Ba₂SrCaSe₄ (P2/m, monoclinic)
functional: r2SCAN-L
remark: doubtful
electron effective mass: 0.43 m_e